{"formula": "(Mg, Hf) co-doped layered hexagonal Al₀.₇₅Sc₀.₂₅N with 8.33% Mg and 8.33% Hf on the cation sites, layers held flat", "case": "cell and ions relaxed to zero stress, single Al₂₈Sc₁₂Hf₄Mg₄N₄₈ SQS cell", "xc": "r2SCAN+rVV10", "remark": "not checked against measurements", "energy relative to the wurtzite phase [meV per formula unit]": 47.2}
{"formula": "hexagonal Re", "sg": "P6₃/mmc", "case": "pure shear stress on the (0001) plane in the [2-1-10] direction", "xc": "r2SCAN", "remark": "in r2SCAN the structure is unstable, or nearly so, even before it's strained", "strain energy (at 1.4% shear strain) [meV/atom]": 1.5, "strain energy (at 3.5% shear strain) [meV/atom]": 9.2, "strain energy (at 7% shear strain) [meV/atom]": 36.5, "strain energy (at 10.5% shear strain) [meV/atom]": 80.7, "strain energy (at 12.2% shear strain) [meV/atom]": 107.5, "strain energy (at 13% shear strain) [meV/atom]": 119.7}
{"formula": "clean (111) surface of copper", "case": "C atom (bonded to 3 H and C; 3.5 Å above the adsorbate-free surface's top heavy atom; one of 3 alike) of intact adsorbed Si(OEt)4, surface concentration Γ = 0.67 nm⁻²", "xc": "r2SCAN ΔSCF on r2SCAN+rVV10 geometries", "remark": "not checked against measurements", "core-level C 1s binding-energy shift (relative to C bonded to 3 H and C in gaseous Si(OEt)4, after adding the adsorbate-free surface's work function) [eV]": -0.43, "initial-state part of the C 1s shift (relative to C bonded to 3 H and C in gaseous Si(OEt)4, after adding the adsorbate-free surface's work function) [eV]": 1.37, "final-state (screening) part of the C 1s shift (relative to C bonded to 3 H and C in gaseous Si(OEt)4, after adding the adsorbate-free surface's work function) [eV]": -1.80}
{"formula": "a-InGaZnO (In:Ga:Zn = 1:4:1)", "case": "O atom (bonded to 2 Ga and 1 Zn; 3.54 Å from the defect) at interstitial H (charge -1; as H on metal; nearest metals In at 1.9 Å, Ga at 1.9 Å, Zn at 2.6 Å, Ga at 2.8 Å and Zn at 3.1 Å)", "xc": "r2SCAN", "remark": "such values missed their lab check; a learned potential made the glass; usually not the lowest form at this charge; includes a lasting rearrangement of the glass", "quadrupole coupling C_Q of ¹⁷O [MHz]": 3.67, "field-gradient asymmetry η": 0.70}
{"formula": "TiH₃Br + SiH₄ → TiH₄ + SiH₃Br (gas-phase ligand exchange)", "xc": "PBE0-D3(BJ)//ωB97X-D3(BJ)", "remark": "not checked against measurements", "reaction enthalpy at 298 K [kJ/mol]": 128.9}
{"formula": "amorphous-phase Mo₃₆Si₂₄C₄₀", "case": "melted and then quenched", "xc": "LDA on PBEsol geometries", "remark": "some light atoms bonded to each other; a learned potential made the glass", "density of states at the Fermi level [states/(eV atom)]": 0.40}
{"formula": "HfZrO₄", "sg": "Pc", "case": "Y–H defect pair (Y_Zr–Hᵢ), spin magnetic moments of 1 and 0 μB in charge states -1 and -2, respectively, metastable in charge state -1", "xc": "HSE06", "remark": "one charge is never the lowest (negative U); such energies were too low in their lab check", "vertical emission energy if radiative (electron capture at charge -1) [eV]": 0.66, "vertical photoionization energy (electron release from charge -2) [eV]": 4.99}
{"formula": "a-HfO₂ with 6.7 surface OH sites per nm²", "case": "band of the O-H stretch of OH bonded to Hf (one mode per cell) at the reacting site before the step O-H* + MoO2Cl2 → O-MoO2Cl* + HCl, cell area 1.2 nm²", "xc": "rev-vdW-DF2", "remark": "not checked against measurements; one small patch, and a learned potential made the glass", "infrared intensity (per cell, field normal to the surface) [km/mol]": 12}
{"formula": "Zn-doped SiGe (F-43m, 3.7×10²⁰ cm⁻³, 1.56% of Si sites substituted)", "case": "ordered alloy phase, periodic dopants in the neutral charge state, undoped r2SCAN lattice vectors, spin-orbit effects omitted", "xc": "LAK on r2SCAN geometries", "remark": "the same calculation in HSE06 missed its lab check", "optical effective mass (undoped host with as many holes in rigid bands) [m_e]": 0.334, "unscreened plasma energy (undoped host with as many holes in rigid bands) [eV]": 1.74}
{"formula": "tetragonal (P42/nmc) HfO2 with La on 12.5% of the cation sites and compensating vacancies on 3.12% of the O sites, with the dopants filling adjacent cation planes in turn, normal to the polar phase's b axis", "case": "stress-free, Hf28La4O62 cell", "xc": "r2SCAN+rVV10", "remark": "the tetragonal cell is distorted, and is tetragonal only on average", "density [g/cm³]": 9.953, "effective polar phonon frequency [cm-1]": 249}
{"formula": "an O vacancy with added N near the interface of amorphous Al2O3 on ZnO(11-20)", "case": "0.5 Å into the ZnO from interface 1", "xc": "r2SCAN", "remark": "one site in one model; not checked against measurements", "passivation reaction energy (negative if exothermic) exchanging atoms with N2 molecules (Fermi level at mid-gap of ZnO) [eV]": 0.79, "passivation reaction energy (negative if exothermic) from NH3, releasing 3/2 H2 (Fermi level at mid-gap of ZnO) [eV]": 1.78}
{"formula": "In-Ga-O in the amorphous phase (In:Ga at. ratio 1:2)", "case": "O atom (bonded to 1 In and 2 Ga; 2.96 Å from the defect) at an O vacancy with one H 3.6 Å away (charge -1; as H on metal; the missing O was bonded to 1 In and 2 Ga; the metals nearest to the vacant site are In at 1.5 Å, Ga at 1.7 Å, In at 2.5 Å, Ga at 3.0 Å and Ga at 3.3 Å)", "xc": "LAK on r2SCAN geometries", "remark": "such values missed their lab check; a learned potential made the glass; metals trap two of the electrons, and in HSE06 such forms are almost never as stable as charge +1", "quadrupole coupling C_Q of ¹⁷O [MHz]": 5.18}
{"formula": "In-Ga-O in the amorphous phase (In:Ga at. ratio 3:1)", "case": "13 O atoms (those within 4 Å of the defect) at an O vacancy holding one H (charge +1; as H on metal; the missing O was bonded to 4 In; nearest metals In at 2.2 Å, In at 2.4 Å, In at 2.6 Å, In at 2.7 Å and Ga at 2.9 Å)", "xc": "r2SCAN", "remark": "not checked against measurements; a learned potential made the glass; without the cell's charged background, about 0.2 eV higher per unit of positive charge", "mean initial-state O 1s binding-energy shift (relative to the same atoms without the defect) [eV]": 0.07}
{"formula": "diamond(100)-(2×1), with one H on each dimer atom, after replacing 11.9 H per nm² by Br", "case": "reaction H(surface) + HBr(g) → Br(surface) + H2(g), 1.01 nm² surface cell", "xc": "RPBE//r2SCAN+rVV10", "remark": "r2SCAN+rVV10 missed its lab check on metals; a rebuilt layer, which a real surface needn't reach", "mean reaction energy (from zero up to this coverage) [eV]": 1.89, "mean reaction energy (from 7.9 per nm² up to this coverage) [eV]": 3.07}
{"formula": "[B(H₂PO₄)₂(OH)(H₂O)] dissolved in water", "case": "tetrahedral, singlet, ligand bound by 2 phosphoryl O, protonated at phosphoryl O ×4; ligand, in any protonation state: phosphate", "xc": "B3LYP-D4/C-PCM with no outer waters", "highest harmonic wavenumber [cm-1]": 3811}
{"formula": "amorphous In-Ga oxide (In:Ga = 2:1)", "case": "In atom (bonded to 5 O at 2.03 to 2.31 Å), defect-free, quenched sample 6", "xc": "HSE06 on r2SCAN geometries", "remark": "such values missed their lab check, which had only other elements; a learned potential made the glass", "quadrupole coupling C_Q of ¹¹⁵In [MHz]": -324}
{"formula": "hydroxylated α-cristobalite SiO₂(101) (single silanols, 4.9 OH/nm²)", "case": "band of the Si-O stretch of OH bonded to Al and Si (one mode per cell) at the reacting site after the step O-SiMe3* + Al2Me6 → O-Al2Me5* + SiMe4 (earlier: SiMe3(NMe2) binds at O-H and loses NMe2 as HNMe2), cell area 1.6 nm²", "xc": "r2SCAN+rVV10", "remark": "not checked against measurements; the product may have lower forms", "infrared intensity (per cell, field normal to the surface) [km/mol]": 36}
{"formula": "clean InP(110)", "case": "O atom (in OH; bonded to H, and to In of the surface) of the adsorbed product of the step H2O → OH* + H* (H2O dissociates at a bond to H), surface concentration Γ = 0.68 nm⁻²", "xc": "r2SCAN on r2SCAN+rVV10 geometries", "remark": "the product may have lower forms", "Bader charge of O (ground state) [e]": -1.22, "Bader charge of O (with the core hole, counting its charge) [e]": -0.75, "adsorbate's gain of Bader electrons with the core hole (which overstates the charge transfer)": 0.34}
{"formula": "Rh interstitial in a-TiSi₂O₆", "case": "ensemble mean over amorphous models, lowest-energy site in each", "xc": "DD-PBE0 on r2SCAN geometries", "remark": "not checked against measurements; a learned potential made the glass", "transition level above valence band (+3/+2) [eV]": 2.56, "transition level above valence band (+2/+1) [eV]": 3.18, "transition level above valence band (+1/0) [eV]": 4.93, "transition level above valence band (0/-1) [eV]": 5.60}
{"formula": "Ga-Zn-O in the amorphous phase (Ga:Zn at. ratio 1:1)", "case": "O atom (bonded to 2 Ga and 1 Zn; 3.91 Å from the defect) at an O vacancy holding two H (charge +2; as one H on metal and a hydroxyl; the missing O was bonded to 1 Ga and 2 Zn; nearest metals Ga at 1.7 Å, Zn at 2.1 Å, Zn at 2.1 Å, Zn at 2.9 Å and Zn at 3.8 Å)", "xc": "r2SCAN", "remark": "such values missed their lab check; a learned potential made the glass", "quadrupole coupling C_Q of ¹⁷O [MHz]": 5.34, "field-gradient asymmetry η": 0.12}
{"formula": "aqueous oxidation of the Si-P bond of SiH2(OH)-PH2 (a cluster model of phosphorus-doped silicon) by H2O2 with NH3", "case": "stepwise oxidation by 1 molar preassociated etchant with 3 added explicit waters", "xc": "ωB97M-V/C-PCM//B3LYP-D4", "remark": "this method missed its lab check", "Gibbs energy of the reactant complex relative to the separated reactants (25 °C) [kJ/mol]": 20.5, "Gibbs energy of the first transition state relative to the separated reactants (Si-O forms, 25 °C) [kJ/mol]": 52.7, "Gibbs energy of the intermediate relative to the separated reactants (adduct, 25 °C) [kJ/mol]": 31.5, "Gibbs energy of the second transition state relative to the separated reactants (P-O forms, Si-P breaks, O-O breaks and H transfer, 25 °C) [kJ/mol]": 56.4, "Gibbs energy of the product complex relative to the separated reactants (25 °C) [kJ/mol]": -368.2}
{"formula": "InGaZnO₄ in the amorphous state", "case": "O atom (bonded to 1 In and 2 Ga; 2.65 Å from the defect) at an O vacancy holding one H (charge -1; as H on metal; the missing O was bonded to 1 In, 2 Ga and 1 Zn; nearest metals Ga at 1.5 Å, Zn at 1.7 Å, In at 2.4 Å, Ga at 2.5 Å and Ga at 2.9 Å)", "xc": "LAK on r2SCAN geometries", "remark": "such values missed their lab check; a learned potential made the glass; it may ionize in a larger cell; metals trap two of the electrons, and in HSE06 such forms are almost never as stable as charge +1", "quadrupole coupling C_Q of ¹⁷O [MHz]": 4.35}
{"formula": "Ga-Zn-O in the amorphous phase (Ga:Zn at. ratio 2:1)", "case": "O atom (bonded to 2 Ga and 1 Zn; 2.79 Å from the defect) at an O vacancy holding one H (charge +1; as H on metal; the missing O was bonded to 2 Ga and 2 Zn; nearest metals Ga at 1.7 Å, Ga at 2.2 Å, Zn at 2.5 Å, Zn at 2.5 Å and Zn at 2.9 Å)", "xc": "HSE06 on r2SCAN geometries", "remark": "such values missed their lab check; a learned potential made the glass", "quadrupole coupling C_Q of ¹⁷O [MHz]": 5.25}
{"formula": "gas-phase dissociative ionization e⁻ + Sn(tBu)(NMe2)3 → Sn(tBu)(NMe2)2 + NMe2⁺ (rearranged) + 2 e⁻", "xc": "PBE0-D3(BJ)//ωB97X-D3(BJ)", "remark": "not checked against measurements", "thermochemical threshold energy at 0 K [eV]": 8.17}
{"formula": "O migration toward the interior of CoSi₂ at its Co/Si-terminated (110) facet", "case": "1.2 O/nm², most stable surface site → most stable subsurface site within the top 2.15 Å", "xc": "r2SCAN+rVV10 on rescaled rev-vdW-DF2 geometries", "remark": "not checked against measurements; a lower route may have been missed", "overall barrier (without zero-point energy) [eV]": 3.62}
{"formula": "O vacancy with extra NH, near the a-HfO₂/a-InGaZn₄O₇ interface", "case": "0.6 Å deep in a-InGaZn₄O₇, measured from interface 1", "xc": "HSE06", "remark": "one site in one model; the passivant doesn't stay bonded at the defect; its depth differs with its charge", "net spin moment (charge state +6) [μB]": 0.00}
{"formula": "cubic GaAs", "sg": "F-43m", "case": "interstitial lithium at an intrinsic stacking fault on the (111) plane, net charge +1, measured from its minimum-energy bulk position on whichever side of the polar fault is lower in energy", "xc": "r2SCAN (VASP)", "remark": "not checked against measurements; a relaxation didn't converge; uncertain by about 0.005 eV from the potential step across the fault", "site energy (1.6 Å from the fault's middle towards the cation face, beside 3 As and 3 Ga) [eV]": -0.026, "site energy (1.7 Å from the fault's middle towards the cation face, beside 1 Ga and 1 As) [eV]": 0.489, "site energy (3.3 Å from the fault's middle towards the anion face, beside 3 As and 3 Ga) [eV]": 0.519, "site energy (4.5 Å from the fault's middle towards the anion face, beside 4 As) [eV]": -0.010, "site energy (4.5 Å from the fault's middle towards the cation face, beside 4 Ga and 6 As) [eV]": 0.124, "site energy (5.3 Å from the fault's middle towards the cation face, beside 4 As) [eV]": -0.008}
{"formula": "amorphous Al₂O₃ film surface carrying 7.2 fluorine atoms per nm²", "case": "ligand transfer F* + Ga(NMe2)3 → NMe2* + GaF(NMe2)2, which hands NMe2 to a top Al atom (originally bonded to 2 O and 2 F), 1.11 nm² surface cell", "xc": "HSE06-D3(BJ)//r2SCAN+rVV10", "remark": "not checked against measurements; one patch of a glass that a learned potential made; the surface is metastable, as it has a lower form", "adsorption energy before reaction (negative if bound) [eV]": -2.21, "reaction energy (from the separated reactants to the separated products) [eV]": 0.19, "reaction energy (from the separated reactants to the adsorbed products, before desorption) [eV]": -1.22, "desorption energy of the gaseous product [eV]": 1.41}
{"formula": "In-Zn-O in the amorphous phase (In:Zn at. ratio 1:1)", "case": "O atom (bonded to 3 In and 2 Zn; to 3 In and 1 Zn without the defect; 3.11 Å from the defect) at interstitial H (charge -1; as H on metal; nearest metals Zn at 1.7 Å, Zn at 1.7 Å, Zn at 2.1 Å, In at 3.4 Å and Zn at 3.5 Å)", "xc": "HSE06 on r2SCAN geometries", "remark": "such values missed their lab check; a learned potential made the glass; usually not the lowest form at this charge; includes a lasting rearrangement of the glass", "quadrupole coupling C_Q of ¹⁷O [MHz]": 2.23}
{"formula": "the aqueous cleavage of the Si-O bond of SiH-O at a corner of the cage Si4O6, whose other corners bear H (a cluster model of hydrogen silsesquioxane) by H3PO4", "case": "3 further explicit waters, etchant at 1 mol/L, associative path", "xc": "ωB97M-V/SMD//B3LYP-D4", "remark": "this method missed its lab check", "Gibbs energy of the intermediate relative to the separated reactants (adduct, 25 °C) [kJ/mol]": 27.9}
{"formula": "the aqueous reaction H2O2 + Ti(NH2)3(NHTi(NH2)3) → Ti(NH2)4 + Ti(NH2)3(OOH)", "case": "undissociated molecules at 1 mol/L in pure water, no explicit solvent", "xc": "ωB97M-V/SMD//B3LYP-D4", "remark": "checked against only a few measurements", "Gibbs energy of reaction at 25 °C [kJ/mol]": -51.8, "electronic energy of reaction [kJ/mol]": -39.1}
{"formula": "I-adsorbed W(110) (θ = 7.1 I/nm², initially adsorbate-free surface)", "case": "removal of one surface atom as WI(g), 0.85 nm² surface cell", "xc": "r2SCAN+rVV10", "remark": "not checked against measurements; an upper bound", "removal energy (at the easiest site found, with any ligands taken from the surface) [eV]": 9.56}